Calculated properties

compound  symmetry  system  method  remark  result
ZnGaAsS  R3m  Ga vacancy  r²SCAN with HSE06 band edges  further charges may be stable  0–0 transition energy for electron capture starting from charge state +1 0.98 eV; lattice relaxation energy for electron capture by the +1 charge state 0.76 eV; avg. phonon energy (e⁻ capture at q = +1) 14 meV; Huang–Rhys factor (lower bound) for electron capture in the +1 charge state 54.4; classical NMP barrier (e⁻ capture, initial charge state +1) 0.01 eV
rosiaite-type CaSb2O6  -  substitutional W on the Sb site  r²SCAN with HSE06 band edges  -  PL band width W(300 K) for hole capture by the 0 state 0.63 eV